First-principles data

Sr2Rh4PtB4 (space group Fmmm, orthorhombic) by r2SCAN → intraband plasma frequency 2.33 eV, rms electron group velocity at E_F 5.69 ×10⁵ m/s, bulk resistivity × electron mean free path 54.1 ×10⁻¹⁶ Ω m², minimum plasma frequency 1.77 eV, largest principal value of ω_p 2.61 eV, figure of merit ρλ along the optimal transport axis 43.5 ×10⁻¹⁶ Ω m²